B4 zinc oxide, Re-for-Zn substitution, charge +2, spin 3/2, about Cs symmetry, nucleus: Zn with 4 O at 1.94 to 1.99 Å, 3.55 Å from the atom with the most spin, mean of 2 alike by r²SCAN on HSE06 geometries → quadrupole coupling eQVzz/h of ⁶⁷Zn 13.8 MHz, net spin on the atom (in its Voronoi cell) 0.018 electrons
wurtzite AlN (space group P63mc), Mg on Al's site next to Zn on Al's site, charge +1, spin 3/2, about C1 symmetry, nucleus: Zn with 4 N at 1.92 to 2.07 Å, part of the defect, 4.92 Å from the atom with the most spin by r²SCAN on HSE06 geometries (remark: the ground state is unsure) → quadrupole coupling eQVzz/h of ⁶⁷Zn -31.0 MHz, net spin on the atom (in its Voronoi cell) 0.115 electrons